First-principles data

Within MACE-MPA-0 (machine-learned potential), MgRh2Ta [P4/mmm, #123] is found to have a bulk modulus of 131 GPa.
Neutral V_Cd in CdMg2Te4Zn [I-42m, #121] (32-atom cell) was studied in HISS (remark: doubtful: the k-mesh, or the interpolation on it, may be too coarse), where its calculated widest gap near the Fermi level equals 1.728 eV, its net spin moment of the cell equals 2 μB and its largest spin moment on one atom equals 0.299 μB.
Within PBEsol, In2NbRh3 [P4/mmm, #123] is found to have an elastic constant C33 of 256.2 GPa, an elastic constant C44 of 102.9 GPa, a Poisson's ratio (Hill average) of 0.326, a longitudinal speed of sound in a polycrystal of 5.188 km/s, a transverse speed of sound in a polycrystal of 2.638 km/s and an elastic Debye temperature of 349.8 K.
Within r2SCAN, CaMnP2O7 [P-1] is found to have a calculated widest gap near the Fermi level of 3.629 eV and a calculated gap between filled and empty levels of 3.629 eV.
Within r2SCAN, W7Mo [Im-3m] is found to have a density of states within about 0.4 eV of the Fermi level of 0.436 states/eV per atom.
A sheet of ZrS2 [R-3m] (3 layers) was studied in LDA, where its mean electron effective mass equals 0.41 electron masses.
Within HSE03, a thin film exposing the (10-10) face of As2MnSc6 (about 12 Å thick (on the ordered crystal's own axes), with La for the outermost Sc) is found to have a density of states within about 0.2 eV of the Fermi level of 0.429 states/eV per atom, a spin polarisation near the Fermi level of 15.59 % and a largest spin moment on one atom of 3.393 μB.
Within r2SCAN, Ga2N7Sc5 [C2/m, #12] is found to have a lattice constant a of 9.959 Å, a lattice constant b of 4.454 Å and a lattice constant c of 6.929 Å.
Within r2SCAN, Ga_Al in AlAsCdSe [R3m, #160] (1 in 7) is found to have a substitution energy of 0.5 eV.
Within PET-OMAD-S (machine-learned potential), CaMgSe4Zn2 [Amm2, #38] is found to have a highest zone-centre vibration of the computed cell of 275.0 cm⁻¹.
Hf_Nb in δ′-NNb [P63/mmc, #194] (1 in 18) was studied in HSE06, where its density of states within about 0.4 eV of the Fermi level equals 0.184 states/eV per atom.
Within r2SCAN+D3(BJ), the AsCa2H(100) surface [P4/nmm, #129] (8.7 Å film) is found to have an electron affinity of 1.4 eV.